DFT results

Tl3In5S4 [P3m1]; SCAN+rVV10; density of states within about 0.4 eV of the Fermi level 0.198 states/eV per atom; energy of mixing from In2S and Tl2S in the P-3m1 structure -10.97 meV/atom
CoGaGe [P4/nmm]; DFT (PBEsol); density of states within about 0.4 eV of the Fermi level 0.471 states/eV per atom; spin polarisation near the Fermi level 9.13 %; largest spin moment on one atom 0.513 μB
ZnW2O4 [Fd-3m], -1.5% biaxial strain parallel to (111); vdW-DF3-opt2; density of states within about 0.4 eV of the Fermi level 0.408 states/eV per atom
In2CdCo6Sc3 [C2/m]; DFT (PBEsol); density of states within about 0.4 eV of the Fermi level 0.930 states/eV per atom